We ran HSE06 on Zr6In2N in Fm-3m and found that its average DOS within approximately ±0.2 eV of the Fermi level is 0.934 states/eV per atom.
When Zr2Te3SeCl4 in Cm (+4.5% shear strain between [100] and [010]) is calculated with HSE06 (remark: without LO-TO splitting), the highest Γ-point phonon frequency is 288 cm⁻¹.